Calculated properties

- monoclinic Sc3SiTe2(010) surface (#12), thickness t = 18.0 Å: DFT (LDA) electron work function 3.69 eV
- tetragonal InY2La(100) surface (#119), thickness t = 4.8 Å: r²SCAN+SOC electron work function 2.75 eV
- rhombohedral InAg3Au(11-20) surface (#160), thickness t = 7.4 Å: DFT-PBEsol electron work function 4.34 eV
- tetragonal Ag4Sc(110) surface (#87), thickness t = 9.2 Å: hybrid DFT (HSE06) electron work function 4.06 eV